{"formula": "free pair of neutral sodium and antimony atoms", "case": "lowest-lying state found, measured from the free-atom dissociation limit", "xc": "scalar-relativistic MP2", "remark": "not checked against measurements", "pair potential V(r) at r = 1.1 Å [eV]": 62.91, "pair potential V(r) at r = 1.2 Å [eV]": 41.37, "pair potential V(r) at r = 1.3 Å [eV]": 27.99, "pair potential V(r) at r = 1.4 Å [eV]": 19.46, "pair potential V(r) at r = 1.5 Å [eV]": 13.87, "pair potential V(r) at r = 1.6 Å [eV]": 10.09}
{"formula": "free pair of neutral sodium atoms", "case": "lowest-lying state found, measured from the free-atom dissociation limit", "xc": "scalar-relativistic ωB97M-V", "remark": "not checked against measurements", "pair potential V(r) at r = 2.4 Å [eV]": -0.451, "pair potential V(r) at r = 2.6 Å [eV]": -0.647}
{"formula": "free pair of neutral phosphorus and selenium atoms", "case": "lowest-lying state found, measured from the free-atom dissociation limit", "xc": "scalar-relativistic PBE0", "remark": "not checked against measurements", "pair potential V(r) at r = 0.5 Å [eV]": 1030.9, "pair potential V(r) at r = 0.6 Å [eV]": 576.8, "pair potential V(r) at r = 0.7 Å [eV]": 335.0, "pair potential V(r) at r = 0.8 Å [eV]": 207.6, "pair potential V(r) at r = 0.9 Å [eV]": 135.0, "pair potential V(r) at r = 1 Å [eV]": 89.51}
{"formula": "free pair of neutral chlorine and platinum atoms", "case": "lowest-lying state found, measured from the free-atom dissociation limit", "xc": "scalar-relativistic Hartree-Fock", "remark": "not checked against measurements; lacks spin-orbit coupling, which matters here", "pair potential V(r) at r = 1 Å [eV]": 136.9, "pair potential V(r) at r = 1.1 Å [eV]": 85.43, "pair potential V(r) at r = 1.2 Å [eV]": 53.84, "pair potential V(r) at r = 1.3 Å [eV]": 33.84, "pair potential V(r) at r = 1.4 Å [eV]": 20.88, "pair potential V(r) at r = 1.5 Å [eV]": 12.41}
{"formula": "free pair of neutral krypton and lanthanum atoms", "case": "lowest-lying state found, measured from the free-atom dissociation limit", "xc": "scalar-relativistic PBE0", "remark": "not checked against measurements", "pair potential V(r) at r = 2.4 Å [eV]": 1.937, "pair potential V(r) at r = 2.6 Å [eV]": 0.894, "pair potential V(r) at r = 2.8 Å [eV]": 0.407, "pair potential V(r) at r = 3 Å [eV]": 0.192, "pair potential V(r) at r = 3.25 Å [eV]": 0.086, "pair potential V(r) at r = 3.5 Å [eV]": 0.046}
{"formula": "an isolated pair of neutral Na and Sr atoms", "case": "lowest electronic state found, relative to the separate atoms", "xc": "scalar-relativistic CCSD(T)", "remark": "not checked against measurements", "pair potential V(r) at r = 0.3 Å [eV]": 3283.0, "pair potential V(r) at r = 0.35 Å [eV]": 2238.1, "pair potential V(r) at r = 0.4 Å [eV]": 1589.1, "pair potential V(r) at r = 0.45 Å [eV]": 1169.8, "pair potential V(r) at r = 0.5 Å [eV]": 883.2, "pair potential V(r) at r = 0.6 Å [eV]": 512.0}
{"formula": "an isolated pair of neutral Kr and Pd atoms", "case": "lowest electronic state found, relative to the separate atoms", "xc": "scalar-relativistic CCSD(T)", "remark": "not checked against measurements", "pair potential V(r) at r = 0.45 Å [eV]": 3398.6, "pair potential V(r) at r = 0.5 Å [eV]": 2430.2, "pair potential V(r) at r = 0.6 Å [eV]": 1351.2, "pair potential V(r) at r = 0.7 Å [eV]": 811.8, "pair potential V(r) at r = 0.8 Å [eV]": 501.1, "pair potential V(r) at r = 0.9 Å [eV]": 307.1}
{"formula": "an isolated pair of neutral Cu and Cd atoms", "case": "lowest electronic state found, relative to the separate atoms", "xc": "scalar-relativistic LDA", "remark": "not checked against measurements", "pair potential V(r) at r = 0.7 Å [eV]": 627.2, "pair potential V(r) at r = 0.8 Å [eV]": 380.8, "pair potential V(r) at r = 0.9 Å [eV]": 239.3, "pair potential V(r) at r = 1 Å [eV]": 152.5, "pair potential V(r) at r = 1.1 Å [eV]": 97.20, "pair potential V(r) at r = 1.2 Å [eV]": 61.61}
{"formula": "an isolated pair of neutral Br and Zr atoms", "case": "lowest electronic state found, relative to the separate atoms", "xc": "scalar-relativistic r2SCAN", "remark": "not checked against measurements; r2SCAN's free Zr atom has a configuration that isn't the lowest in CCSD(T)", "pair potential V(r) at r = 1.6 Å [eV]": 13.27, "pair potential V(r) at r = 1.8 Å [eV]": 3.022, "pair potential V(r) at r = 2 Å [eV]": -1.670, "pair potential V(r) at r = 2.2 Å [eV]": -3.595}
{"formula": "free pair of neutral arsenic and strontium atoms", "case": "lowest-lying state found, measured from the free-atom dissociation limit", "xc": "scalar-relativistic PBE0", "remark": "not checked against measurements", "pair potential V(r) at r = 0.3 Å [eV]": 8046.5, "pair potential V(r) at r = 0.35 Å [eV]": 5432.8, "pair potential V(r) at r = 0.4 Å [eV]": 3776.3, "pair potential V(r) at r = 0.45 Å [eV]": 2694.7, "pair potential V(r) at r = 0.5 Å [eV]": 1991.4, "pair potential V(r) at r = 0.6 Å [eV]": 1103.5}
{"formula": "free pair of neutral selenium and barium atoms", "case": "lowest-lying state found, measured from the free-atom dissociation limit", "xc": "scalar-relativistic ωB97M-V", "remark": "not checked against measurements", "pair potential V(r) at r = 0.3 Å [eV]": 10987.7, "pair potential V(r) at r = 0.35 Å [eV]": 7479.8, "pair potential V(r) at r = 0.4 Å [eV]": 5152.1, "pair potential V(r) at r = 0.45 Å [eV]": 3639.7, "pair potential V(r) at r = 0.5 Å [eV]": 2665.1, "pair potential V(r) at r = 0.6 Å [eV]": 1533.1}
{"formula": "an isolated pair of neutral Li and Nb atoms", "case": "lowest electronic state found, relative to the separate atoms", "xc": "scalar-relativistic PBE0", "remark": "not checked against measurements", "pair potential V(r) at r = 0.35 Å [eV]": 780.3, "pair potential V(r) at r = 0.4 Å [eV]": 559.4, "pair potential V(r) at r = 0.45 Å [eV]": 406.9, "pair potential V(r) at r = 0.5 Å [eV]": 301.0, "pair potential V(r) at r = 0.6 Å [eV]": 173.5, "pair potential V(r) at r = 0.7 Å [eV]": 106.3}
{"formula": "an isolated pair of neutral Sb and Cs atoms", "case": "lowest electronic state found, relative to the separate atoms", "xc": "scalar-relativistic ωB97M-V", "remark": "not checked against measurements", "pair potential V(r) at r = 1.4 Å [eV]": 73.37, "pair potential V(r) at r = 1.5 Å [eV]": 51.72, "pair potential V(r) at r = 1.6 Å [eV]": 36.32, "pair potential V(r) at r = 1.8 Å [eV]": 17.58, "pair potential V(r) at r = 2 Å [eV]": 8.234, "pair potential V(r) at r = 2.2 Å [eV]": 3.648}
{"formula": "free pair of neutral bromine and tungsten atoms", "case": "lowest-lying state found, measured from the free-atom dissociation limit", "xc": "scalar-relativistic PBE0", "remark": "not checked against measurements; lacks spin-orbit coupling, which matters here", "pair potential V(r) at r = 1.8 Å [eV]": 2.973, "pair potential V(r) at r = 2 Å [eV]": -1.491, "pair potential V(r) at r = 2.2 Å [eV]": -3.210}
{"formula": "free pair of neutral gold atoms", "case": "lowest-lying state found, measured from the free-atom dissociation limit", "xc": "scalar-relativistic PBE0", "remark": "not checked against measurements", "pair potential V(r) at r = 1 Å [eV]": 360.4, "pair potential V(r) at r = 1.1 Å [eV]": 231.0, "pair potential V(r) at r = 1.2 Å [eV]": 149.3, "pair potential V(r) at r = 1.3 Å [eV]": 97.24, "pair potential V(r) at r = 1.4 Å [eV]": 62.47, "pair potential V(r) at r = 1.5 Å [eV]": 39.81}
{"formula": "an isolated pair of neutral Al and As atoms", "case": "lowest electronic state found, relative to the separate atoms", "xc": "scalar-relativistic ωB97M-V", "remark": "not checked against measurements", "pair potential V(r) at r = 1.1 Å [eV]": 45.70, "pair potential V(r) at r = 1.2 Å [eV]": 30.64, "pair potential V(r) at r = 1.3 Å [eV]": 20.34, "pair potential V(r) at r = 1.4 Å [eV]": 13.11, "pair potential V(r) at r = 1.5 Å [eV]": 8.018, "pair potential V(r) at r = 1.6 Å [eV]": 4.484}